Simulation summary

r2SCAN on HSE06 geometries gives the (Al$_\text{Ga}$–v$_\text{Ga}$) defect complex in wurtzite gallium(III) nitride (charge -2, spin 1/2, about C1 symmetry, nucleus: Ga with 4 N at 1.92 to 1.96 Å, 1.92 Å from the atom with the most spin) a C$_Q$(⁶⁹Ga) of 13.9 MHz and a Voronoi spin population of the atom of -0.006 electrons.